Calculated properties

When MgPb3SeTe3 [R3m, No. 160] is calculated with vdW-DF-C09, the calculated E_gap is 0.45 eV.